## (100) TaNb$_{2}$O$_{6}$ surface [P2$_{1}$/c, no. 14]
DFT (r2SCAN) results
γ$_{surf}$: 1.2 J/m2

## (110) FeOs surface [Pm$\bar{3}$m, no. 221]
DFT (r2SCAN) results
γ$_{surf}$: 2.9 J/m2